Computed values

Formula	System	Theory	Result
solid Hf2(NMe2)8	molecular crystal, space group C2/c, 2 formula units per primitive cell	rev-vdW-DF2	mean Hf-N bond length 2.157 Å; mean bridged Hf-Hf distance 3.512 Å; shortest intermolecular C-H contact 2.86 Å; shortest intermolecular H-H contact 2.35 Å; shortest intermolecular C-C contact 3.54 Å
solid Hf(C5Me5)(C6H13N2)(Me)2 (C6H13N2 has SMILES CCN=C(C)[N-]CC)	molecular crystal, space group P212121, 4 formula units per primitive cell	rev-vdW-DF2	mean Hf-N bond length 2.239 Å; mean Hf-C bond length 2.435 Å; shortest intermolecular H-H contact 2.19 Å; shortest intermolecular C-H contact 2.82 Å; shortest intermolecular C-C contact 3.60 Å